Simulation summary

Crystal; Space group; Theory; Remark; Magnetic moment per atom [Bohr magnetons per atom]
Bi₂Sn; R3m; r2SCAN; -; 0.0
LuTiO3; P63/mmc; r2SCAN; the magnetic order is undecided; 0.1
Be₂ZnN₂; P2/m; r2SCAN; -; 0.0
Ba2NiTaO6; R-3m; r2SCAN+U; the magnetic order is undecided; 0.1
FeK₂Br₄; P1̄; r2SCAN+U; the magnetic order is undecided; 0.0
CuBr₂Cl₄; P1̄; PBE; -; 0.0
PtPd₂Li₂O₇; C2/m; r2SCAN; -; 0.0
Ra7Rh2O11; I4/mmm; r2SCAN; the magnetic order is undecided; 0.0
OsC₃O₃I₂; C2/m; r2SCAN+D3; -; 0.0
Sn₇La₃; Cmmm; PBE; -; 0.0
GeIrS; P2₁/c; r2SCAN; -; 0.0
TaTcTe4; Pc; r2SCAN+rVV10; -; 0.0
Ce₂SbO₂; I4/mmm; r2SCAN; -; 0.3
AlKAs₂S₅; C2; r2SCAN+rVV10; -; 0.0
Co₅V₆Ge₅; I4̄; r2SCAN; -; 0.1
ordered Hg₀.₇₅Zn₀.₂₅Te; I4̄2m; r2SCAN+rVV10; -; 0.0
brownmillerite-type GaMnSr₂O₅; -; r2SCAN+rVV10; -; 0.0
GaPtLa; Pnma; r2SCAN; -; 0.0
Fe₂SiO₄F; C2/m; r2SCAN+U; -; 0.0
Pb₅Pd₃Ba; P6/mmm; r2SCAN; -; 0.0
KRbSe; F4̄3m; r2SCAN+rVV10; -; 0.0
MnNaSe₂; Pm; r2SCAN; -; 0.0
CoO2H; R-3m; HSE06; -; 0.0
Heusler Cu2HfAl; Fm-3m; r2SCAN; -; 0.0
defect chalcopyrite HgIn2Te4; I-4; HSEsol; -; 0.0
SrFeSiO4; I-4; r2SCAN+rVV10; -; 0.0
Fe₂MgSc₃Si₄; Cm; r2SCAN; -; 0.0
Ni₂KSb₂; C2/m; r2SCAN; -; 0.0
CoTeO4; I41md; r2SCAN+U+rVV10; -; 0.0
Pb₃InZr₅; P6₃/mcm; r2SCAN; -; 0.0
LiIrS2; P-3m1; HSE06; -; 0.0
Mn4Bi3Sb; P63/mmc; r2SCAN; -; 2.0